Calculated properties

With r2SCAN meta-GGA, we obtain for an O atom (bonded to 2 In and 2 Ga; 2.96 Å from the defect) at interstitial H (charge -1; as a hydroxyl; nearest metals Ga at 2.5 Å, In at 2.7 Å, In at 3.0 Å, In at 3.0 Å and In at 3.3 Å) in amorphous multicomponent oxide with In, Ga and Zn cations in a mole ratio of 3:1:1 (remark: such values missed their lab check; a learned potential made the glass; it may ionize in a larger cell; metals trap two of the electrons, and in HSE06 such forms are almost never as stable as charge +1; includes a lasting rearrangement of the glass) a ¹⁷O quadrupole coupling constant (C_Q) of 3.43 MHz and a ηQ of 0.61.
Calculations on an O vacancy holding one H (charge 0; as H on metal; the missing O was bonded to 2 Ga and 1 Zn; nearest metals Ga at 1.8 Å, Ga at 2.0 Å, Zn at 2.4 Å, Ga at 3.1 Å and Ga at 3.1 Å) in amorphous gallium-zinc oxide (5:1 Ga:Zn) with HSE06 on r2SCAN geometries (remark: not checked against measurements; a learned potential made the glass; this form is never the stable one in HSE06) yield a second-moment width √M2 of the full In, Ga and H ESR hyperfine envelope of 44.5 mT, an rms width of the whole ESR spectrum from In, Ga and H hyperfine coupling with the dominant nucleus omitted of 21.4 mT and a spin-density participation ratio normalised to a cell of about 170 atoms of 0.042.
Calculations on a vacant In site in bixbyite In2O3 (In site surrounded by 6 O atoms averaging 2.19 Å away, m_tot(q = 0) = 1 μB, m_tot(q = -1) = 0 μB) with r2SCAN meta-GGA (remark: one charge is never the lowest (negative U); a lower electronic state was found; such energies were too low in their lab check) yield an E_abs for electron photoemission to the conduction band from q = -1 (vertical) of 1.30 eV.
With transition-state theory on optB88-vdW//r2SCAN+rVV10, we obtain for the reaction Hf(NMe2)4 → C8H23HfN4* + H* (by C-H scission; Hf(NMe2)4 = tetrakis(dimethylamido)hafnium) at a full inhibitor layer of aniline (bound by aniline → C6H6N* + ½ H2; 2.0 per nm²) on bare W(110) (1.48 nm² cell, gas at 10 Pa) (remark: not checked against measurements; with estimated vibrations) a log kb (base 10, backward reaction, s⁻¹) at 250 °C of 4.6 and a lg of the reactive collision probability at the surface at 250 °C of -5.4.
Calculations on Si on Al's site in AlSb in F-43m with DD-RSH-CAM (remark: a charge may not be stable; this method missed its lab check on levels) yield a ZPL for capture of a valence-band hole (initial charge state 0) of 1.42 eV, a structural relaxation energy after a defect of charge 0 captures a hole of 0.15 eV, an average phonon energy for hole capture in charge state 0 of 30 meV, a Huang–Rhys factor (lower bound) for hole capture in the 0 charge state of 4.9, a classical barrier height Eb for nonradiative h⁺ capture at q = 0 of 2.77 eV and a peak emission energy Eem for hole capture at charge 0 (if radiative) of 1.27 eV.
Calculations on the reaction Hf* + DME(g) → Hf(DME)* (DME = 1,2-dimethoxyethane) at a top Hf atom (originally bonded to 4 O and 3 Cl) on chlorinated m-HfO2(-111), Cl areal density 9.2 × 10¹⁴ cm⁻² (1.31 nm² surface cell) with rev-vdW-DF2//r2SCAN+rVV10 (remark: not checked against measurements; includes the strain of a crowded layer; may include a rearrangement of the surface) yield a reaction energy ΔE for taking up the ligand of -1.71 eV.
With r2SCAN ΔSCF on r2SCAN+rVV10 geometries, we obtain for a Hf atom (bonded to 4 I, and to O of the surface) of intact adsorbed HfI4 on fully oxygen-covered TiN(111), with the O adatoms extending the N sublattice and a third of them carrying H (surface coverage 1.08 nm⁻²) (remark: its lab check passed, but had no case like this; an idealized termination; its calibration, in a metal, may not carry over; less sure for a transition metal in a compound) a Hf 4f7/2 core-electron binding energy (CEBE) from EF on a scale anchored to one measured line of 16.66 eV.
With RPBE//rev-vdW-DF2, we obtain for RhB in P63/mmc (remark: not checked against measurements) a Gibbs free energy of formation at 200 °C (harmonic approximation) of -0.423 eV atom⁻¹, a Gibbs free energy of formation at 300 °C (harmonic approximation) of -0.427 eV atom⁻¹ and a Gibbs free energy of formation at 400 °C (harmonic approximation) of -0.430 eV atom⁻¹.
With PBE0-D3(BJ), we obtain for the gas-phase reaction Ta(NEt)(OtBu)3 → Ta(NEt)(OH)(OtBu)2 + Me2C=CH2 (remark: not checked against measurements) a reaction enthalpy at 298 K of 81.0 kJ/mol and a ΔS_rxn at 298 K and 1 bar of 189 J/(mol K).
Calculations on an O atom (bonded to 2 Ga and 2 Zn; 2.80 Å from the defect) at interstitial H (charge +1; as a hydroxyl; nearest metals Zn at 2.3 Å, In at 2.3 Å, Zn at 2.4 Å, Ga at 2.7 Å and Zn at 3.0 Å) in amorphous In-Ga-Zn oxide (In:Ga:Zn = 2:1:3) with r2SCAN meta-GGA (remark: not checked against measurements; a learned potential made the glass; without the cell's charged background, about 0.2 eV higher per unit of positive charge; with the core hole its sign may differ) yield an initial-state chemical shift of the O 1s binding energy from its mean in the defect-free film of 0.82 eV and an O 1s BE shift (initial state only, same atom, defective minus pristine) of 0.25 eV.
With B2GP-PLYP-D3(BJ)//ωB97X-D3(BJ), we obtain for the gas-phase dissociation Ru(dmae) → Ru + dmae (dmae: 2-dimethylaminoethoxo) (remark: not checked against measurements; a ground state's spin is unsure; spin-contaminated; an atom's spin-orbit lowering may be too small) a bond dissociation energy at 0 K of 3.34 eV.
With harmonic transition-state theory on optB88-vdW//rev-vdW-DF2, we obtain for the reaction Al(iPr-amd)I2* → AlI2* + iPr-amd* on Al-terminated θ-CuAl2(001) (iPr-amd: N,N'-diisopropylacetamidinate) (remark: the same calculation in rev-vdW-DF2 missed its lab check on barriers; the saddle has no imaginary mode on a rigid slab; the surface itself rearranges; further bonds break past the saddle) a decadic logarithm of the forward rate coefficient in s⁻¹ at 200 °C of 1.7, a decadic logarithm of the forward rate coefficient in s⁻¹ at 300 °C of 3.8, a decadic logarithm of the forward rate coefficient in s⁻¹ at 400 °C of 5.3, a log10 of the reverse rate constant in s⁻¹ at 300 °C, per site at unit coverages of -2.4 and a log10 of the probability of reaction per surface impingement from the gas at 300 °C of -5.1.
Calculations on the etch step (*O)3Si(OH) + HF(g) + HF(g) → (*O)2SiF(OH) + *OH + HF(g) (HF breaking the Si-O back bond, with a second HF as the proton's relay) on α-cristobalite SiO2(101) with a single-silanol density of 4.9 × 10^14 cm⁻² (1.63 nm² surface cell) with HSE06-D3(BJ)//r2SCAN+rVV10 (remark: not checked against measurements) yield a joint adsorption energy of both molecules prior to reaction, with negative values for bound states of -1.28 eV, an overall reaction energy, separated reactants to separated products of 0.07 eV, an E_rxn at the best site found, isolated reactants to isolated products of -0.34 eV and an energy of reaction from the isolated reactants to the adsorbed products, without desorption of -0.49 eV.
Calculations on two H sitting in one O vacancy of amorphous In-Ga-Zn oxide having In:Ga:Zn = 1:1:2 (sample size 8 (sites that can act as electron traps), Fermi level at EC) with DD-PBE0 (remark: a learned potential made the glass; not checked against measurements) yield a proportion of sites with equilibrium charge state 0 of 62 % and a proportion of sites with equilibrium charge state +2 of 38 %.
With rev-vdW-DF2, we obtain for Al(C2H5)Br* ⟶ Al(C2H5)* + Br* at the Al-terminated (110) facet of γ-phase TiAl a TS Al···Br distance (bond cleavage) of 3.34 Å, an absolute value of the transition-state imaginary frequency, frozen slab of 29 cm^-1, a total net Bader charge of the adsorbed species in the TS geometry of -0.80 e and a change in forward activation energy on including zero-point energy of 0.00 eV.
Calculations on TiO2 (rutile phase, 8-f.u. supercell, 1 Ti replaced with Hf) (film of Cm symmetry, (110) orientation, epitaxially clamped to SnO2) with HSE06 on r2SCAN+rVV10 geometries (remark: not checked against measurements; functionals give different space groups; for one orientation of the dopants) yield a theoretical bandgap energy of 3.79 eV.
With PBEsol + non-self-consistent spin-orbit coupling on rescaled r2SCAN geometries, we obtain for a free-standing 0.92 nm thick (100) film of ZrN in Fm-3m (4 atomic layers, 300 K, current along [001]) (remark: not checked against measurements) a conductance per unit width in the ballistic limit (Fermi energy shifted by -0.2 eV) of 9.95 G₀/nm, a conductance per unit width in the ballistic limit (Fermi energy shifted by -0.1 eV) of 10.9 G₀/nm, a conductance per unit width in the ballistic limit (Fermi energy shifted by +0.1 eV) of 11.9 G₀/nm and a conductance per unit width in the ballistic limit (Fermi energy shifted by +0.2 eV) of 12.4 G₀/nm.
With r2SCAN-D4//ωB97X-D3(BJ), we obtain for the vapor-phase elimination of atomic Cl from RuHCl3 to give RuHCl2 (remark: not checked against measurements; a ground state's spin is unsure) a bond dissociation energy at 0 K of 2.65 eV.
With optB88-vdW//rev-vdW-DF2, we obtain for H abstraction from adsorbed cyclo[CCHCHCHCH] giving adsorbed cyclo[CCCHCHCH] and adsorbed H on Ni-terminated δ-Ni2Si(100) (b < a < c setting) (remark: the same calculation in rev-vdW-DF2 missed its lab check) a transition-state energy relative to the adsorbed reactant of 0.79 eV.
Calculations on the gas-phase ion-pair formation e⁻ + Hdmap → CH3CH(CH2)OH⁺ (rearranged) + NMe2⁻ + e⁻ (parent molecule: 1-dimethylamino-2-propanol) with B2GP-PLYP-D3(BJ)//ωB97X-D3(BJ) (remark: not checked against measurements) yield a thermochemical threshold at 0 K of 8.64 eV.
Calculations on near-interfacial O_i defect in an a-HfO2/a-SiO2 stack (2.2 Å into the amorphous SiO2 from interface 2, bonded to 1 O + 1 Si at charge 0, bonded to 1 Hf + 1 Si at charge -2, Fermi level at the VBM of amorphous HfO2, against O2 molecules) with r2SCAN meta-GGA (remark: one site in one model; not checked against measurements) yield a formation energy (q = 0) of 0.89 eV.
Calculations on an O atom (bonded to 4 In; 3.11 Å from the defect) at interstitial H (charge +1; as a hydroxyl; nearest metals In at 2.4 Å, In at 2.6 Å, In at 2.7 Å, Zn at 2.7 Å and In at 3.1 Å) in amorphous multicomponent oxide with In, Ga and Zn cations in a mole ratio of 4:1:1 with r2SCAN meta-GGA (remark: such values missed their lab check; a learned potential made the glass; the sign means little, as η is near 1) yield a ¹⁷O quadrupole coupling constant (C_Q) of 2.67 MHz and a ηQ of 0.95.
With scalar-relativistic PBE0, we obtain for a two-atom system of uncharged V and Cr in free space (lowest state found, classical two-body scattering using the repulsive portion of V(R), COM collision energy) (remark: not checked against measurements) a momentum-transfer cross section at 100 eV of 2.75 Å², a momentum-transfer cross section at 300 eV of 1.75 Å², a momentum-transfer cross section at 1000 eV of 0.983 Å² and a momentum-transfer cross section at 3000 eV of 0.488 Å².
With HSE06 hybrid DFT, we obtain for a vacant Sn site in rutile SnO2 in No. 136 (charge -2, spin 1, about Ci symmetry, nucleus: Sn with 6 O at 1.97 to 2.11 Å, 3.41 Å from the atom with the most spin, mean of 2 alike) (remark: this charge is never the stable one; the isotropic part lacks core polarization) a smallest-magnitude principal value of the ¹¹⁹Sn hyperfine tensor of 6.81 MHz, a ¹¹⁹Sn hyperfine A-tensor eigenvalue with the second-largest absolute value of 8.31 MHz and a tin-119 hyperfine tensor eigenvalue with the largest absolute value of 8.81 MHz.